DFT results

At the r²SCAN+rVV10 level, the band of the rock of CH2 bonded to C and Zn (one mode per cell) at the reacting site after the step ZnEt2 → ZnEt* + Et* on bare Ru(0001) (1.0 nm² cell) (remark: not checked against measurements; the product may have lower forms) shows an I_IR per cell (E ⊥ surface) of 0.0 km/mol.
According to r²SCAN+rVV10, the band of the C-C stretch of CH bonded to two C and Mo (mixed with the bend of CH bonded to two C and two Mo; the highest in wavenumber of 3 such; 2 modes per cell) at the reacting site after the step aniline → NHPh* + H* (aniline dissociates at a bond to H) on clean Mo(110) (in-plane cell area of 1.1 nm²) (remark: not checked against measurements; the product may have lower forms) has an I_IR per cell (E ⊥ surface) of 1.6 km/mol.
At the GGA-PBEsol level, the band of the O-H stretch of weakly hydrogen-bonded OH bonded to Si (the lower in wavenumber of 2 such; 3 modes per cell) at the reacting site before the step O-SiMe3* + BCl3 → O-BCl2* + SiMe3Cl (earlier: SiMe3(NMe2) binds at O-H and loses NMe2 as HNMe2) on α-cristobalite SiO2(101) with 4.9 single silanols per nm² (1.6 nm² cell) (remark: not checked against measurements) shows an I_IR per cell (E ⊥ surface) of 39 km/mol.
At the GGA-PBEsol level, the band of the skeletal bend at C bonded to three C and Ru (mixed with the skeletal bend at CH bonded to two C and Ru; the 3rd highest in wavenumber of 4 such; 2 modes per cell) at the reacting site after the step Ru(EtCp)2 → C14H17Ru* + H* (Ru(EtCp)2 dissociates at a C-H bond of an ethyl's CH3) on (2×2)-O/Ir(111), 0.25 ML in fcc hollow sites (in-plane cell area of 1.0 nm²) (remark: not checked against measurements; the product may have lower forms) shows an I_IR per cell (E ⊥ surface) of 1.5 km/mol.
At the GGA-PBEsol level, the band of the Al-O stretch of O bonded to Al and two Zn (one mode per cell) at the reacting site after the step O-AlCl2* + H2O → O-AlCl(OH)* + HCl (earlier: AlCl3 monomer binds at O-H and loses Cl as HCl) on a-InGaZnO4 (6.9 OH/nm²) (in-plane cell area of 1.2 nm²) (remark: not checked against measurements; one small patch, and a learned potential made the glass; the product may have lower forms) shows an I_IR per cell (E ⊥ surface) of 96 km/mol.
According to r²SCAN+rVV10, the band of the O-H stretch of weakly hydrogen-bonded OH bonded to three La (the higher in wavenumber of 2 such; 2 modes per cell) at the reacting site after the step O-H* + HfCl4 → O-HfCl3* + HCl on hydroxylated hexagonal La2O3(0001) surface with 10.0 OH/nm² (in-plane cell area of 1.2 nm²) (remark: not checked against measurements; one of several forms of this termination; the product may have lower forms) has an I_IR per cell (E ⊥ surface) of 43 km/mol.
According to rev-vdW-DF2, the band of the C-H stretch of CH bonded to two C and Ru (4 modes per cell) at the reacting site after the step O-H* + Ru(EtCp)(dmpd) → O-Ru(EtCp)* + Hdmpd (dmpd = 2,4-dimethylpentadienyl) on hydroxyl-terminated monoclinic HfO2(-111) with 2.3 terminal and 2.3 bridged OH per nm² (in-plane cell area of 1.3 nm²) (remark: not checked against measurements; the product may have lower forms) has an I_IR per cell (E ⊥ surface) of 2.8 km/mol.
According to r²SCAN+rVV10, the band of the Si-H stretch of SiH bonded to Si (one mode per cell) at the reacting site after the step SiH2Cl* → SiH* + HCl(g) (at two bonded surface atoms (Si-SiH2Cl and Si-H)) on otherwise H-saturated Si(110) surface (in-plane cell area of 1.3 nm²) (remark: not checked against measurements; the product may have lower forms) has an I_IR per cell (E ⊥ surface) of 8.4 km/mol.
According to r²SCAN+rVV10, the band of the Mo-Cl stretch of Cl bonded to Mo (one mode per cell) at the reacting site after the step MoO2Cl2 → MoO2Cl* + Cl* on bare monoclinic ZrO2(-111) (1.3 nm² cell) (remark: not checked against measurements; the product may have lower forms) has an I_IR per cell (E ⊥ surface) of 30 km/mol.
At the GGA-PBEsol level, the band of the Mo-N stretch of N bonded to Mo and Si (mixed with the Si-N stretch of N bonded to Mo and Si; twist of NH2 bonded to two Si; one mode per cell) at the reacting site after the step N-MoF5* + NH3 → N-MoF4(NH2)* + HF (earlier: MoF6 binds at N-H and loses F as HF; one surface proton had also moved) on β-Si3N4(0001) with 6.0 NH2 and 6.0 NH per nm² (1.5 nm² cell) (remark: not checked against measurements; the product may have lower forms; rough, from few k-points) shows an integrated IR absorption intensity per cell, summed over both in-plane polarisations of 130 km/mol.
According to GGA-PBEsol, the band of the rock of CH3 bonded to N (mixed with the rock of CH3 bonded to C; rock of CH2 bonded to C and N; the higher in wavenumber of 2 such; one mode per cell) at the reacting site after the step Ge-H* + Hf(NEtMe)4 → Ge-NEtMe* + HfH(NEtMe)3 on Ge(100)-(2×1), with one H on each dimer atom (1.3 nm² cell) (remark: not checked against measurements; the product may have lower forms; rough, from few k-points) has an integrated IR absorption intensity per cell, summed over both in-plane polarisations of 46 km/mol.
According to GGA-PBEsol, the band of the bend of OH bonded to two Al (the 3rd highest in wavenumber of 3 such; one mode per cell) at the reacting site before the step O-H* + HfCl4 → O-HfCl3* + HCl on amorphous Al2O3 with 7.2 OH per nm² (1.1 nm² cell) (remark: not checked against measurements; one small patch, and a learned potential made the glass; other bonds also changed, which the equation doesn't show; less sure, as it couples to atoms that were held; rough, from few k-points) has an integrated IR absorption intensity per cell, summed over both in-plane polarisations of 510 km/mol.
According to rev-vdW-DF2, the band of the C-H stretch of CH bonded to two C and Ru (5 modes per cell) at the reacting site after the step RuCp2 → Ru(C5H5)* + C5H5* on clean Rh(111) (in-plane cell area of 1.0 nm²) (remark: not checked against measurements; the product may have lower forms) has an I_IR per cell (E ⊥ surface) of 1.7 km/mol.
At the GGA-PBEsol level, the band of the symmetric C-H stretch of CH3 bonded to Si (3 modes per cell) at the reacting site after the step S-H* + SiMe3(NMe2) → S-SiMe3* + HNMe2 on zinc-blende ZnS(110) with 1 ML of H2S (one per surface Zn), one-third dissociated into SH and H (in-plane cell area of 1.2 nm²) (remark: not checked against measurements; the product may have lower forms) shows an I_IR per cell (E ⊥ surface) of 7.1 km/mol.